Computed values

We ran rev-vdW-DF2 on the adsorbed acetylacetonato complex RhO(acac) on Rh(100) (acac: acetylacetonate) (remark: this method missed its lab check) and found that its formation energy w.r.t. Rh(s) + CH4(g) + H2O(g) + H2(g) is 4.60 eV.